| Formula | Space group | System | Method | Computed band-gap energy [eV] | observed |
|---|---|---|---|---|---|
| Ca1 Ga1 O1 P1 | P3m1, #156 | - | GW (G0W0 from r2SCAN) | 3.11 | - |
| 1T-tantalum disulfide | - | biaxially strained by +2.4% in the (0001) plane | TM | 0.00 | - |
| Zn2Y2Cu2As3P | Cm | +2% biaxial strain in the (001) plane, other dimensions held | HSE06 | 0.53 | - |
| R-niobium pentoxide | - | uniaxial [010] strain of -2% | evGW@r2SCAN | 4.56 | unstrained Nb2O5 (orthorhombic, Pbam): band gap 3.5 eV |